First-principles data

We ran r2SCAN with HSE06 band edges on hafnium at the silicon position in Si₂CN₄ (silicon carbodiimide nitride) in Aea2 (Δμi = 0 for all elements, relative to the elemental phases) (remark: not converged with the cell's size; not checked against measurements) and found that its midgap formation energy is -0.22 eV and its q minimizing the formation energy E_f(q) at EF = Eg/2 above the VBM is 0.00 e.

When zinc at the gallium position in ordered Ga₀.₈₇₅Al₀.₁₂₅As in F4̄3m (ordered alloy, 24g site, 4 As nearest neighbours at a mean 2.46 Å, elemental reservoirs) is calculated with HSE06 hybrid DFT (remark: not checked against measurements), the midgap formation energy is 0.38 eV, the q minimizing the formation energy E_f(q) at EF = Eg/2 above the VBM is -1 e and the formation energy E_f of the defect with charge -1 for a Fermi level at the top of the valence band is 1.13 eV.

We ran rev-vdW-DF2 with HSE06 band edges on scandium at the tantalum position in Aurivillius-phase SBT in Cmc2₁ (Δμi = 0 for all elements, relative to the elemental phases) (remark: not checked against measurements) and found that its midgap formation energy is 1.31 eV and its q minimizing the formation energy E_f(q) at EF = Eg/2 above the VBM is -2 e.

When ruthenium at the zinc position in ordered Mg₀.₁₂₅Zn₀.₈₇₅Se in F4̄3m (ordered alloy, 4b site with 4 Se nearest neighbors at an average distance of 2.47 Å, chemical potentials set to those of the pure elements) is calculated with r2SCAN with HSE06 band edges (remark: not checked against measurements), the midgap formation energy is 3.31 eV and the q minimizing the formation energy E_f(q) at EF = Eg/2 above the VBM is 0.00 e.

When interstitial oxygen in YAl₃N₄ in Cm (ordered alloy, under the most favorable growth conditions for the defect, Δμ_O = -4.53 eV relative to the elemental phase) is calculated with r2SCAN with HSE06 band edges (remark: a lower state may be missing; the host itself is unstable; the chemical potentials are unsure; not checked against measurements), the midgap formation energy is 3.33 eV.

We ran HSE06 hybrid DFT on interstitial copper in ordered Mg₀.₇₅Cd₀.₂₅Te in P4̄3m (ordered structure, atoms exchanged with the bulk elements) (remark: a lower state may be missing; not checked against measurements) and found that its midgap formation energy is 0.67 eV, its q minimizing the formation energy E_f(q) at EF = Eg/2 above the VBM is 1 e, its formation energy E_f of the defect with charge +1 for a Fermi level at the top of the valence band is -0.70 eV and its formation energy E_f of the defect with charge -1 for a Fermi level at the top of the valence band is 4.31 eV.

When erbium at the indium position in ordered In₀.₅Al₀.₅P in P4̄m2 (Δμi = 0 for all elements, relative to the elemental phases) is calculated with rev-vdW-DF2 with HSE06 band edges (remark: the guest's 4f shell is frozen; not checked against measurements), the midgap formation energy is -1.00 eV and the q minimizing the formation energy E_f(q) at EF = Eg/2 above the VBM is 0.00 e.

We ran HSE06 hybrid DFT on interstitial K in Zn4SeS3 in P-43m (an ordered alloy, with the pure elements as reservoirs) (remark: a lower state may be missing; not checked against measurements) and found that its midgap formation energy is 2.14 eV, its q minimizing the formation energy E_f(q) at EF = Eg/2 above the VBM is 1 e and its formation energy E_f of the defect with charge +1 for a Fermi level at the top of the valence band is 0.63 eV.

When germanium at the gallium position in ordered Ga₀.₅Al₀.₅Sb in P4̄m2 (ordered structure, atoms exchanged with the bulk elements) is calculated with rev-vdW-DF2 with HSE06 band edges (remark: not checked against measurements), the midgap formation energy is 0.81 eV and the q minimizing the formation energy E_f(q) at EF = Eg/2 above the VBM is 1 e.

When erbium at the cadmium position in wurtzite cadmium selenide in P6₃mc (Δμi = 0 for all elements, relative to the elemental phases) is calculated with r2SCAN+rVV10 with HSE06 band edges (remark: the guest's 4f shell is frozen; not checked against measurements), the midgap formation energy is -2.92 eV and the q minimizing the formation energy E_f(q) at EF = Eg/2 above the VBM is 1 e.

When Li on Mo's site in 2H-MoTe2 in P63/mmc (with the pure elements as reservoirs) is calculated with rev-vdW-DF2 with HSE06 band edges (remark: not checked against measurements), the midgap formation energy is 2.11 eV and the q minimizing the formation energy E_f(q) at EF = Eg/2 above the VBM is -1 e.

We ran r2SCAN+rVV10 with HSE06 band edges on phosphorus at the arsenic position in ordered AlSb₀.₅As₀.₅ in P4̄m2 (ordered structure, atoms exchanged with the bulk elements) (remark: not checked against measurements) and found that its midgap formation energy is -0.08 eV and its q minimizing the formation energy E_f(q) at EF = Eg/2 above the VBM is 0.00 e.

We ran rev-vdW-DF2 with HSE06 band edges on nitrogen at the oxygen position in PbZrO₃ (lead zirconium oxide) in Pbam (Wyckoff 4f site, coordinated by 2 Zr at an average distance of 2.05 Å, chemical potentials of the pure elemental phases) (remark: not checked against measurements) and found that its midgap formation energy is 4.19 eV and its q minimizing the formation energy E_f(q) at EF = Eg/2 above the VBM is -1 e.

We ran r2SCAN with HSE06 band edges on interstitial carbon in ordered In₀.₂₅Al₀.₇₅P in P4̄3m (ordered structure, atoms exchanged with the bulk elements) (remark: a lower state may be missing; not checked against measurements) and found that its midgap formation energy is 4.12 eV and its q minimizing the formation energy E_f(q) at EF = Eg/2 above the VBM is 1 e.

When interstitial molybdenum in cristobalite-like germanium diselenide in I4̄2d (Δμi = 0 for all elements, relative to the elemental phases) is calculated with r2SCAN+rVV10 with HSE06 band edges (remark: a lower state may be missing; not checked against measurements), the midgap formation energy is 1.88 eV and the q minimizing the formation energy E_f(q) at EF = Eg/2 above the VBM is 1 e.

We ran r2SCAN with HSE06 band edges on scandium at the zirconium position in ordered Hf₀.₅Zr₀.₅O₂ in P1̄ (ordered structure, atoms exchanged with the bulk elements) (remark: not checked against measurements) and found that its midgap formation energy is 0.86 eV and its q minimizing the formation energy E_f(q) at EF = Eg/2 above the VBM is -1 e.

When interstitial nitrogen in zircon-type hafnium orthosilicate (at the chemical-potential limit giving the lowest formation energy, Δμ(N) = -1.03 eV (elemental reference)) is calculated with r2SCAN with HSE06 band edges (remark: a lower state may be missing; not checked against measurements), the midgap formation energy is 6.04 eV.

We ran rev-vdW-DF2 with HSE06 band edges on interstitial silver in galena (lead sulphide) (Δμi = 0 for all elements, relative to the elemental phases) (remark: a lower state may be missing; not checked against measurements) and found that its midgap formation energy is 1.48 eV and its q minimizing the formation energy E_f(q) at EF = Eg/2 above the VBM is 1 e.

We ran rev-vdW-DF2 with HSE06 band edges on germanium at the antimony position in ordered AlSb₀.₁₂₅As₀.₈₇₅ in F4̄3m (ordered structure, atoms exchanged with the bulk elements) (remark: not checked against measurements) and found that its midgap formation energy is 0.56 eV and its q minimizing the formation energy E_f(q) at EF = Eg/2 above the VBM is -1 e.

When tellurium at the selenium position in B1 lead(II) selenide (Δμi = 0 for all elements, relative to the elemental phases) is calculated with r2SCAN+rVV10 with HSE06 band edges (remark: not checked against measurements), the midgap formation energy is 0.50 eV and the q minimizing the formation energy E_f(q) at EF = Eg/2 above the VBM is 0.00 e.

We ran rev-vdW-DF2 with HSE06 band edges on Au on Sb's site in orthorhombic Sb2Se3 in Pnma (on the 4c site with 6 Se neighbours at a mean 2.95 Å, with the pure elements as reservoirs) (remark: not checked against measurements) and found that its midgap formation energy is 1.22 eV and its q minimizing the formation energy E_f(q) at EF = Eg/2 above the VBM is -1 e.

We ran rev-vdW-DF2 with HSE06 band edges on interstitial silver in B₄C (boron carbide) in Cm (Δμi = 0 for all elements, relative to the elemental phases) (remark: a lower state may be missing; not checked against measurements) and found that its midgap formation energy is 7.43 eV and its q minimizing the formation energy E_f(q) at EF = Eg/2 above the VBM is 1 e.

When interstitial palladium in cubic zinc(II) sulfide (Δμi = 0 for all elements, relative to the elemental phases) is calculated with HSE06 hybrid DFT (remark: a lower state may be missing; a hybrid suits this metal reservoir poorly; not checked against measurements), the midgap formation energy is 1.63 eV, the q minimizing the formation energy E_f(q) at EF = Eg/2 above the VBM is 0.00 e, the formation energy E_f of the defect with charge +2 for a Fermi level at the top of the valence band is 0.59 eV, the formation energy E_f of the defect with charge +1 for a Fermi level at the top of the valence band is 0.70 eV and the formation energy E_f of the defect with charge 0 for a Fermi level at the top of the valence band is 1.63 eV.

When interstitial lithium in monoclinic arsenic(III) selenide (Δμi = 0 for all elements, relative to the elemental phases) is calculated with HSE06 hybrid DFT (remark: a lower state may be missing; not checked against measurements), the midgap formation energy is -1.61 eV, the q minimizing the formation energy E_f(q) at EF = Eg/2 above the VBM is 1 e and the formation energy E_f of the defect with charge +1 for a Fermi level at the top of the valence band is -2.63 eV.